Computed values

We ran DFT-r2SCAN on an O atom (bonded to 2 In and 2 Zn; 2.98 Å from the defect) at an O vacancy (charge 0; the missing O was bonded to 2 In and 1 Zn; nearest metals In at 1.7 Å, Zn at 1.7 Å, In at 1.8 Å, Zn at 3.4 Å and Zn at 3.5 Å) in amorphous In-Zn-O with In:Zn = 1:1 (remark: not checked against measurements; a learned potential made the glass; with the core hole its sign may differ) and found that its initial-state O 1s core-level binding energy shift relative to the O average in the defect-free film is -0.18 eV and its defect-induced initial-state shift in the O 1s binding energy of the same atom is 0.11 eV. We ran DFT-r2SCAN on an O atom (bonded to 2 Ga and 1 Zn; 3.81 Å from the defect) at interstitial H (charge +1; as a hydroxyl; nearest metals Ga at 2.4 Å, Ga at 2.5 Å, Zn at 2.9 Å, Zn at 3.1 Å and Ga at 3.2 Å) in amorphous InGaZnO4 of low density (5.24 g/cm³) (remark: not checked against measurements; a learned potential made the glass; without the cell's charged background, about 0.2 eV higher per unit of positive charge; with the core hole its sign may differ) and found that its initial-state O 1s core-level binding energy shift relative to the O average in the defect-free film is 0.21 eV and its defect-induced initial-state shift in the O 1s binding energy of the same atom is 0.05 eV. When an O atom (bonded to 1 Ga and 2 Zn; 3.23 Å from the defect) at an O vacancy (charge +2; the missing O was bonded to 2 In and 2 Zn; nearest metals Zn at 2.3 Å, In at 2.6 Å, Zn at 2.8 Å, In at 2.8 Å and Ga at 3.1 Å) in amorphous InGaZnO_x (In/Ga/Zn molar ratio 5/1/3) is calculated with DFT-r2SCAN (remark: not checked against measurements; a learned potential made the glass; includes a lasting rearrangement of the glass; without the cell's charged background, about 0.2 eV higher per unit of positive charge; with the core hole its sign may differ), the initial-state O 1s core-level binding energy shift relative to the O average in the defect-free film is -0.52 eV and the defect-induced initial-state shift in the O 1s binding energy of the same atom is 0.10 eV. When an O atom (bonded to 1 In and 3 Zn; 3.48 Å from the defect) at interstitial H (charge -1; as H on metal; nearest metals Ga at 1.6 Å, Zn at 2.6 Å, Zn at 2.9 Å, Zn at 3.0 Å and Zn at 3.0 Å) in amorphous InGaZnO_x (In/Ga/Zn molar ratio 1/1/4) is calculated with DFT-r2SCAN (remark: not checked against measurements; a learned potential made the glass; usually not the lowest form at this charge; without the cell's charged background, about 0.2 eV higher per unit of positive charge; with the core hole its sign may differ), the initial-state O 1s core-level binding energy shift relative to the O average in the defect-free film is -0.24 eV and the defect-induced initial-state shift in the O 1s binding energy of the same atom is -0.01 eV. When an O atom (neighbours Ga at 1.86 Å (which has 4 O), Zn at 1.96 Å (4 O), In at 2.15 Å (5 O), Zn at 2.29 Å (4 O); 2.83 Å from the defect) at an O vacancy (charge +2; the missing O was bonded to 1 In, 1 Ga and 2 Zn; nearest metals In at 2.2 Å, Zn at 2.6 Å, Zn at 2.8 Å, Ga at 2.9 Å and Zn at 3.0 Å) in amorphous InGaZnO_x (In/Ga/Zn molar ratio 5/1/6) is calculated with DFT-r2SCAN (remark: not checked against measurements; a learned potential made the glass; the structure isn't a minimum in HSE06; without the cell's charged background, about 0.2 eV higher per unit of positive charge; with the core hole its sign may differ), the initial-state O 1s core-level binding energy shift relative to the O average in the defect-free film is 0.63 eV and the defect-induced initial-state shift in the O 1s binding energy of the same atom is 0.47 eV. We ran DFT-r2SCAN on an O vacancy holding one H (charge -1; with two electrons trapped on metals) in amorphous InGaZnO_x (In/Ga/Zn molar ratio 1/3/2) (remark: not checked against measurements; a learned potential made the glass; without the cell's charged background, about 0.2 eV higher per unit of positive charge; with the core hole its sign may differ; some sites may ionize in a larger cell; some sites aren't minima in HSE06; some sites include a lasting rearrangement of the glass; most sites are probably less stable than at charge +1) and found that its average over 17 defect sites of the mean initial-state O 1s core-level binding-energy shift of O atoms within 4 Å of the defect, relative to the same atoms without the defect is -0.11 eV, its initial-state O 1s ⟨EB(with defect) − EB(without defect)⟩ over the same O atoms within 4 Å of the defect (minimum of 17 sites) is -0.38 eV and its initial-state O 1s BE shift (avg. over O within 4 Å of the defect vs. same atoms without it, max. of 17 sites) is 0.09 eV. We ran DFT-r2SCAN on an O atom (bonded to 3 In and 1 Zn; 2.90 Å from the defect) at interstitial H (charge -1; as a hydroxyl; nearest metals Zn at 2.4 Å, Zn at 2.4 Å, Zn at 2.6 Å, In at 2.6 Å and In at 2.7 Å) in amorphous InGaZnO_x (In/Ga/Zn molar ratio 3/1/2) (remark: not checked against measurements; a learned potential made the glass; it may ionize in a larger cell; metals trap two of the electrons, and in HSE06 such forms are almost never as stable as charge +1; without the cell's charged background, about 0.2 eV higher per unit of positive charge; with the core hole its sign may differ) and found that its initial-state O 1s core-level binding energy shift relative to the O average in the defect-free film is 0.03 eV and its defect-induced initial-state shift in the O 1s binding energy of the same atom is -0.03 eV. We ran DFT-r2SCAN on an O atom (bonded to 2 In, 1 Ga and 1 Zn; 3.58 Å from the defect) at interstitial H (charge +1; as a hydroxyl; nearest metals In at 2.6 Å, In at 2.8 Å, In at 2.8 Å, In at 3.0 Å and Ga at 3.1 Å) in amorphous In-Ga-Zn oxide (In:Ga:Zn = 2:1:1) (remark: not checked against measurements; a learned potential made the glass; without the cell's charged background, about 0.2 eV higher per unit of positive charge; with the core hole its sign may differ) and found that its initial-state O 1s core-level binding energy shift relative to the O average in the defect-free film is 0.41 eV and its defect-induced initial-state shift in the O 1s binding energy of the same atom is 0.15 eV. When an O atom (neighbours Zn at 1.91 Å (which has 4 O), Zn at 1.98 Å (5 O), In at 2.07 Å (6 O), Zn at 2.12 Å (5 O)) in amorphous In-Zn-O with In:Zn = 1:2 (pristine structure from quench run 2) is calculated with DFT-r2SCAN (remark: not checked against measurements; a learned potential made the glass), the initial-state O 1s core-level binding energy shift relative to the O average in the defect-free film is -0.32 eV. When an O atom (bonded to 2 In and 2 Zn; 2.53 Å from the defect) at an O vacancy holding one H (charge -1; as H on metal; the missing O was bonded to 3 In; nearest metals In at 1.4 Å, In at 2.1 Å, In at 2.3 Å, Zn at 2.9 Å and Zn at 3.3 Å) in amorphous InGaZnO_x (In/Ga/Zn molar ratio 4/2/3) is calculated with DFT-r2SCAN (remark: not checked against measurements; a learned potential made the glass; it may ionize in a larger cell; metals trap two of the electrons, and in HSE06 such forms are almost never as stable as charge +1; without the cell's charged background, about 0.2 eV higher per unit of positive charge; with the core hole its sign may differ), the initial-state O 1s core-level binding energy shift relative to the O average in the defect-free film is -0.13 eV and the defect-induced initial-state shift in the O 1s binding energy of the same atom is -0.05 eV. When an O atom (bonded to 2 In and 2 Zn; 2.80 Å from the defect) at an O vacancy holding one H (charge +1; as H on metal; the missing O was bonded to 1 In and 3 Zn; nearest metals Zn at 1.8 Å, In at 2.1 Å, Zn at 2.3 Å, Zn at 2.5 Å and Zn at 3.6 Å) in amorphous InGaZnO_x (In/Ga/Zn molar ratio 1/1/2) is calculated with DFT-r2SCAN (remark: not checked against measurements; a learned potential made the glass; without the cell's charged background, about 0.2 eV higher per unit of positive charge; with the core hole its sign may differ), the initial-state O 1s core-level binding energy shift relative to the O average in the defect-free film is 0.16 eV and the defect-induced initial-state shift in the O 1s binding energy of the same atom is 0.32 eV. When an O atom (bonded to 2 In and 1 Ga; 2.97 Å from the defect) at interstitial H (charge -1; as H on metal; nearest metals In at 1.9 Å, In at 2.3 Å, In at 2.9 Å, Ga at 3.1 Å and Ga at 3.4 Å) in amorphous InGaZnO_x (In/Ga/Zn molar ratio 10/1/1) is calculated with DFT-r2SCAN (remark: not checked against measurements; a learned potential made the glass; usually not the lowest form at this charge; without the cell's charged background, about 0.2 eV higher per unit of positive charge; with the core hole its sign may differ), the initial-state O 1s core-level binding energy shift relative to the O average in the defect-free film is 0.80 eV and the defect-induced initial-state shift in the O 1s binding energy of the same atom is -0.06 eV.